DFT results

BiSbSeTe2 (space group C2/m), sheet, 1 layer / HSE06@PBE / EA 4.1 eV
(100)-oriented tetragonal HfO2 surface, t_film = 5.3 Å / MS2 / EA 2.0 eV [lab value: HfO2 (phase not stated): electron affinity 2.7 eV]
In4BrCl3, 2D slab / HSE06@PBE / EA 2.3 eV
HfZr3Se8 (space group P-3m1), sheet, 1 layer / PBE0@PBE / EA 4.4 eV
LiBiSeTe (space group Pmn21), (100) surface, 8.9 Å film / SCAN / EA 4.4 eV
InGaSe2 (space group Pm), 2D slab, layer count 2 / PBE+D3(BJ) (remark: doubtful) / EA 4.6 eV
(11-20)-oriented Na2Li2TeSe surface (space group R3m), t_film = 7.1 Å / HSE06@PBE / EA 2.2 eV
(11-20)-oriented BaSrF4 surface (space group R-3m), t_film = 8.6 Å / PBE / EA 1.0 eV
cubic BAs (space group F-43m), (110) surface, 15.2 Å film / r2SCAN / EA 4.8 eV
Al2PSb (space group R3m), (11-20) surface, 8.3 Å film / PBE / EA 4.2 eV
(11-20)-oriented ZnSnN2 surface (space group P3m1), t_film = 3.4 Å / PBEsol / EA 4.6 eV
(110)-oriented zinc blende SiGe surface (space group F-43m), slab thickness 7.9 Å, H-passivated / PBE+D2 / EA 3.3 eV
Ga2SeS (space group P-3m1), 2D slab, layer count 3 / HSE06@PBE (remark: doubtful) / EA 3.7 eV
PtS2 (space group P-3m1), 2D slab, layer count 2 / r2SCAN+rVV10 / EA 4.9 eV
(11-20)-oriented ZnHgSSe surface (space group R3m), t_film = 6.1 Å / PBE0@PBE / EA 3.7 eV
In2NAs (space group R3m), (11-20) surface, 3.9 Å film / PBEsol / EA 3.9 eV
CuGaSSe (space group Cc), (010) surface, 11.5 Å film / LDA / EA 4.3 eV
(11-20)-oriented Al2CS surface (space group R3m), t_film = 6.9 Å / PBE+D2 / EA 3.7 eV
Si3H, 2D slab, Cl-terminated in place of the outermost H / HSE06 / EA 4.7 eV
Ge2NCl (space group Pmn2_1), 2D slab, 1L / LDA / EA 4.8 eV
(010)-oriented NaCdSb surface (space group Pnma), t_film = 4.7 Å / LDA / EA 3.5 eV
ZrTi2SnS8 (space group Pm), 2D slab, layer count 2 / PBE+D3(BJ) / EA 5.9 eV
Al5GaSe6, 2D slab / PBE+D3(BJ) (remark: doubtful) / EA 3.4 eV
(110)-oriented chalcopyrite CdGeAs2 surface (space group I-42d), t_film = 4.2 Å / PBEsol / EA 4.4 eV
(110)-oriented LiAgF2 surface (space group I-42d), t_film = 7.3 Å / PBE / EA 4.2 eV
NaInO2 (space group R-3m), (10-10) surface, 5.7 Å film / HSE06@PBE / EA 5.0 eV
(11-20)-oriented HgZnSeTe surface (space group P3m1), t_film = 8.6 Å / PBEsol+D3(BJ) / EA 4.4 eV
(10-10)-oriented TiSiC2 surface (space group P6_3mc), t_film = 5.6 Å / PBE / EA 4.2 eV
(100)-oriented LaCuOSe surface (space group P4/nmm), t_film = 6.1 Å / rVV10 / EA 2.6 eV
(110)-oriented Cs3BrI2 surface (space group P4/mmm), t_film = 9.4 Å / PBEsol / EA 1.5 eV
Hf2ZrS6 (space group C2/m), 2D slab, layer count 2 / HSE06@PBE / EA 4.9 eV
NaBiO2 (space group C2/c), (001) surface, 9.6 Å film / HSE06 / EA 2.4 eV